Simulation summary

With r2SCAN, we obtain for double perovskite Ba2ZnWO6 a net magnetic moment μ of 0.00 μB per atom. With PBEsol, we obtain for Ba3La8AuF32 (No. 8) (remark: the magnetic order is undecided) a net magnetic moment μ of 0.02 μB per atom.